Computed values

V4Mn2Ba3O14F2 (C2/m, No. 12), absolute temperature 300 K by r²SCAN+U => frequency below which heat is carried (50%) 45 cm-1, frequency below which heat is carried (90%) 227 cm-1
TiZnGd2O6 (P21/c, No. 14), absolute temperature 300 K by r2SCAN meta-GGA => frequency below which heat is carried (50%) 52 cm-1, frequency below which heat is carried (90%) 170 cm-1
MnSbSe2Br (Pnma), at 300 K by r²SCAN+rVV10 => frequency below which heat is carried (50%) 31 cm-1, frequency below which heat is carried (90%) 92 cm-1
monoclinic NbFeO4 (P2/c, No. 13), absolute temperature 300 K by r²SCAN+U => frequency below which heat is carried (50%) 86 cm-1, frequency below which heat is carried (90%) 267 cm-1
double perovskite Ba2ScNbO6 (Fm-3m), at 300 K by r2SCAN meta-GGA => frequency below which heat is carried (50%) 82 cm-1, frequency below which heat is carried (90%) 292 cm-1
RbPd2F5 (Imma), at 300 K by r2SCAN meta-GGA => frequency below which heat is carried (50%) 56 cm-1, frequency below which heat is carried (90%) 308 cm-1
inverse perovskite SnSr3O, absolute temperature 300 K by r²SCAN+rVV10 => frequency below which heat is carried (50%) 63 cm-1, frequency below which heat is carried (90%) 144 cm-1
Ga2Te2S (Cc, No. 9), absolute temperature 300 K by r²SCAN+rVV10 => frequency below which heat is carried (50%) 33 cm-1, frequency below which heat is carried (90%) 66 cm-1